Simulation summary

According to DFT-PBEsol, the band of the umbrella of CH3 bonded to C (6 modes per cell) at the reacting site after the step O-H* + Hf(OiPr)4 → O-Hf(OiPr)3* + iPrOH on (101) surface of α-cristobalite SiO2 with 4.9 Q³ silanols/nm² (lateral cell size 1.6 nm²) (remark: not checked against measurements; another conformer than in r2SCAN+rVV10; the product may have lower forms; rough, from few k-points) has an in-plane infrared intensity Ix + Iy per cell of 140 km/mol.
At the DFT-PBEsol level, the band of the umbrella of CH3 bonded to Ga (2 modes per cell) at the reacting site before the step O-GaMe2* + H2O → O-GaMe(OH)* + CH4 (earlier: GaMe3 binds at O-H and loses Me as CH4) on a-InGaZnO4 (6.9 OH/nm²) (lateral cell size 1.2 nm²) (remark: not checked against measurements; one small patch, and a learned potential made the glass; noisy force constants) shows an infrared intensity I⊥ (per cell, field perpendicular to the surface plane) of 3.2 km/mol.
At the r2SCAN+rVV10 level, the band of the umbrella of CH3 bonded to Al (one mode per cell) at the reacting site after the step AlMe3 → AlMe2* + Me* on bare Mo(110) (1.1 nm² cell) (remark: not checked against measurements; the product may have lower forms) shows an infrared intensity I⊥ (per cell, field perpendicular to the surface plane) of 3.6 km/mol.
According to r2SCAN+rVV10, the band of the symmetric N-C stretch of CH3 bonded to N (mixed with the rock of CH3 bonded to N; Si-N stretch of N bonded to two C and Si; one mode per cell) at the reacting site after the step SiMe3(NMe2) → SiMe3* + NMe2* on bare (0001) surface of β-Si3N4 (lateral cell size 1.5 nm²) (remark: not checked against measurements; the product may have lower forms) has an infrared intensity I⊥ (per cell, field perpendicular to the surface plane) of 37 km/mol.
According to DFT-PBEsol, the band of the O-H stretch of OH bonded to two Zr (4 modes per cell) at the reacting site before the step O-H* + HfCl4 → O-HfCl3* + HCl on hydroxylated monoclinic ZrO2(001) (bridging OH density 7.5 nm⁻²) (lateral cell size 1.1 nm²) (remark: not checked against measurements) has an infrared intensity I⊥ (per cell, field perpendicular to the surface plane) of 40 km/mol.
According to rev-vdW-DF2, the band of the C-C stretch of CH2 bonded to C and Ru (mixed with the C-C stretch of CH3 bonded to C; one mode per cell) at the reacting site after the step Ru(dmbd)(CO)3 → Ru(dmbd)(CO)2* + CO* (dmbd = 2,3-dimethylbutadiene) on clean W(110) (lateral cell size 1.1 nm²) (remark: not checked against measurements; the product may have lower forms) has an infrared intensity I⊥ (per cell, field perpendicular to the surface plane) of 0.3 km/mol.
According to r2SCAN+rVV10, the band of the As-H stretch of AsH2 bonded to Si (the lower in wavenumber of 2 such; one mode per cell) at the reacting site after the step AsH3(g) → AsH2* + H* (at the two atoms of one dimer (bare Si and bare Ge)) on silicon (001) (clean, 2x1 reconstruction) (lateral cell size 2.4 nm²) (remark: not checked against measurements; the product may have lower forms) has an infrared intensity I⊥ (per cell, field perpendicular to the surface plane) of 0.6 km/mol.
At the r2SCAN+rVV10 level, the band of the bend of CH bonded to two C and Co (mixed with the C-C stretch of CH bonded to two C and Co; the 4th highest in wavenumber of 6 such; 2 modes per cell) at the reacting site after the step CoCp(CO)2 → Co(C5H5)(CO)* + CO* on bare Ru(0001) (1.0 nm² cell) (remark: not checked against measurements; the product may have lower forms) shows an infrared intensity I⊥ (per cell, field perpendicular to the surface plane) of 0.6 km/mol.
At the DFT-PBEsol level, the band of the O-H stretch of OH bonded to Si (3 modes per cell) at the reacting site before the step O-H* + HfCl4 → O-HfCl3* + HCl on Si0.5Ge0.5(100), with OH on each dimer's Si and H on its Ge, on alternate sides of the row (1.2 nm² cell) (remark: not checked against measurements; one random arrangement of the alloy; rough, from few k-points) shows an in-plane infrared intensity Ix + Iy per cell of 220 km/mol.
According to HSE06-D3(BJ), the band of the umbrella of CH3 bonded to Si (2 modes per cell) at the reacting site after the step SiMe3(NMe2) → SiMe3* + NMe2* on bare MgO(100) (1.4 nm² cell) (remark: not checked against measurements; the product may have lower forms) has an infrared intensity I⊥ (per cell, field perpendicular to the surface plane) of 16 km/mol.
At the r2SCAN+rVV10 level, the band of the Mo-Cl stretch of Cl bonded to Mo (one mode per cell) at the reacting site after the step N-H* + MoO2Cl2 → N-MoO2Cl* + HCl on AlN(10-10), with one NH2 on each top Al and one H on each top N (0.9 nm² cell) (remark: not checked against measurements; the product may have lower forms; less sure, as it couples to atoms that were held) shows an infrared intensity I⊥ (per cell, field perpendicular to the surface plane) of 9.4 km/mol.
At the rev-vdW-DF2 level, the band of the C-C stretch of CH3 bonded to C (mixed with the wag of CH2 bonded to C and Ru; rock of CH2 bonded to C and Ru; the higher in wavenumber of 2 such; one mode per cell) at the reacting site after the step Ru(dmbd)(CO)3 → Ru(dmbd)(CO)2* + CO* (dmbd = 2,3-dimethylbutadiene) on clean Al(111) (lateral cell size 1.1 nm²) (remark: not checked against measurements; the product may have lower forms) shows an infrared intensity I⊥ (per cell, field perpendicular to the surface plane) of 0.1 km/mol.
According to DFT-PBEsol, the band of the antisymmetric Al-O stretch of O bonded to three Al and Hf (mixed with the motion of the slab's own bonds; one mode per cell) at the reacting site after the step O-H* + HfCl4 → O-HfCl3* + HCl on a-Al2O3 (7.2 OH/nm²) (lateral cell size 1.1 nm²) (remark: not checked against measurements; one small patch, and a learned potential made the glass; other bonds also changed, which the equation doesn't show; the product may have lower forms) has an infrared intensity I⊥ (per cell, field perpendicular to the surface plane) of 2.4 km/mol.
According to DFT-PBEsol, the band of the O-H stretch of OH bonded to Si (one mode per cell) on amorphous Si2N2O with 1.7 NH2, 3.4 OH and 3.4 NH per nm² (1.2 nm² cell) (remark: not checked against measurements; one small patch, and a learned potential made the glass) has an infrared intensity I⊥ (per cell, field perpendicular to the surface plane) of 4.1 km/mol.